rhombohedral intermetallic Zr6RuIn (space group R-3, rhombohedral), neutral Ru vacancy defect, 32-atom host supercell by DFT (r2SCAN) -> density of states within about 0.4 eV of the Fermi level 0.952 states/eV per atom
monoclinic TaPtTe5 (tantalum platinum telluride) (space group P21/m, monoclinic) by DFT (r2SCAN) -> density of states within about 0.4 eV of the Fermi level 0.254 states/eV per atom
TiNbRuAl5 (space group P4/mmm) by DFT (PBEsol) -> density of states within about 0.4 eV of the Fermi level 0.649 states/eV per atom
monoclinic AgRhF5 (silver rhodium fluoride) (space group C2/c, monoclinic), neutral F vacancy defect (site 2 of 3), 28-atom host supercell by BLYP -> density of states within about 0.4 eV of the Fermi level 0.674 states/eV per atom, spin polarisation near the Fermi level -28.40 %, net spin moment of the cell 2.882 μB, largest spin moment on one atom 0.434 μB
orthorhombic intermetallic MoPtNi6 (space group Fmmm, orthorhombic) by hybrid DFT (HSE06) -> density of states within about 0.4 eV of the Fermi level 0.594 states/eV per atom
B2 RuTi by DFT (LDA) -> density of states within about 0.4 eV of the Fermi level 0.306 states/eV per atom
tetragonal Au5SiSb (space group P4/mmm, tetragonal), neutral interstitial Sb, 28-atom host supercell by DFT (r2SCAN) -> density of states within about 0.4 eV of the Fermi level 0.301 states/eV per atom
Gd3CI3 (space group P21/m), Y substituting for Gd (3-fold site), 1 in 12 by DFT (r2SCAN) -> density of states within about 0.4 eV of the Fermi level 0.317 states/eV per atom, spin polarisation near the Fermi level -23.52 %, net spin moment of the cell 79.31 μB, largest spin moment on one atom 6.893 μB
Ti2Ni-type RhHf2 by rVV10 -> density of states within about 0.4 eV of the Fermi level 0.925 states/eV per atom
trigonal intermetallic Sc3Cu2Zn (space group P-3m1, trigonal), neutral Sc vacancy defect (next to 4 Cu and 4 Zn), 36-atom host supercell by DFT (PBEsol) -> density of states within about 0.4 eV of the Fermi level 0.932 states/eV per atom
tetragonal Cu2AlFeS4 (copper aluminum iron sulfide) (space group I-4, tetragonal) by WC -> density of states within about 0.4 eV of the Fermi level 0.490 states/eV per atom, spin polarisation near the Fermi level -16.78 %, largest spin moment on one atom 3.176 μB
MgSc2Au4In (space group R-3m) by vdW-DF3-opt1 -> density of states within about 0.4 eV of the Fermi level 0.482 states/eV per atom